First-principles data

1. SrZrO3 in its perovskite form, stress-free, space group Pnma: r²SCAN+rVV10 (remark: not checked against measurements) shortest pseudocubic lattice constant 4.095 Å, middle pseudocubic lattice constant 4.103 Å, longest pseudocubic lattice constant 4.103 Å, volume per formula unit 68.93 Å^3, maximum displacement from an ideal lattice site 0.45 Å
2. Hf(MeCp)2Me(OMe) adsorbed on bare Ru(0001), coverage 0.63 per nm², intact: r²SCAN+rVV10 (remark: this method missed its lab check; partly dissociated, with a bond stretched by over 18%; at best metastable, as a reacted form is lower in r2SCAN+rVV10) binding energy to the surface (negative if bound) -2.23 eV
3. FeB-type HfSi: RPBE//rev-vdW-DF2 ΔHf(298 K), harmonic approximation -0.782 eV per atom
4. hydroxylated α-quartz SiO2(0001) (9.7 geminal silanols/nm²), etch step (*O)2SiF2 + MeOH(g) → (*O)SiF2(OCH3) + *OH (MeOH breaking the Si-O back bond), 1.44 nm² cell: transition-state theory on HSE06-D3(BJ)//r²SCAN+rVV10 with a CCSD(T) cluster correction (remark: r2SCAN+rVV10 missed its lab check on barriers; a higher saddle may lie on the way) base-10 logarithm of the reaction rate in s⁻¹ per unoccupied site, starting from the gaseous reactant at 1 Torr and 250 °C -6.0, base-10 logarithm of the reaction rate in s⁻¹ per unoccupied site, starting from the gaseous reactant at 1 Torr and 600 °C -3.1, common logarithm of the rate coefficient in s⁻¹ for crossing the barrier from the adsorbed state at 25 °C -12.2, common logarithm of the rate coefficient in s⁻¹ for crossing the barrier from the adsorbed state at 250 °C -2.1, common logarithm of the rate coefficient in s⁻¹ for crossing the barrier from the adsorbed state at 600 °C 3.2
5. Si(111), with one CH3 on each top Si atom, etch step (*Si)3Si(CH3) + HF(g) → (*Si)3SiF + CH4(g) (HF replacing CH3), 1.15 nm² cell: r²SCAN+rVV10 Si-F distance at the transition state (a bond that the reaction forms) 2.35 Å, C-H distance at the transition state (a bond that the reaction forms) 1.22 Å, fluorine–hydrogen separation in the transition state for the bond that breaks 1.34 Å, silicon–carbon separation in the transition state for the bond that breaks 2.29 Å, TS imag. freq. (lower limit) 537 cm-1
6. pristine RuAl (110) facet, surface Ru atom (bonded to H, 6 Al and 4 Ru, and to Si of the adsorbate; 0.1 Å above the adsorbate-free surface's top heavy atom) beside reacted SiH2 (split into SiH (on Ru) and H (on Ru)), coverage 1.00 per nm²: RPBE ΔSCF on r²SCAN+rVV10 geometries (remark: its lab check passed, but had no case like this; its calibration, in a metal, may not carry over; other products may be lower) Ru 3d5/2 BE (vs. EF, one-point calibration to experiment) 279.07 eV
7. the gas-phase reaction vtms → Si(CH2)(CH3)2 + C2H4, vtms: vinyltrimethylsilane, SiC5H12: PBE0-D3(BJ) (remark: the same calculation in ωB97M-V missed its lab check on main-group barriers) Eyring activation enthalpy at 298 K (single step) 343.5 kJ/mol, entropy change on activation at 298 K and 1 bar, one step 5 J/(mol K)
8. wurtzite GaN (P63mc), Ga-vacancy-assisted migration of Ga-site Y, path: the lowest for long-range travel within one plane, charge -3: DFT (r2SCAN) (remark: a rival form or path lies close; not checked against measurements) migration barrier at a hydrostatic volumetric strain of -1.5% 2.578 eV, migration barrier at a hydrostatic volumetric strain of +1.5% 2.430 eV, migration barrier Em (ε_biaxial = -2%, (001) plane) 2.751 eV, migration barrier Em (ε_biaxial = +2%, (001) plane) 2.170 eV, lowest migration barrier over all orientations with uniaxial stress along [100] giving -1% strain 2.663 eV, lowest migration barrier over all orientations with uniaxial stress along [100] giving +1% strain 2.508 eV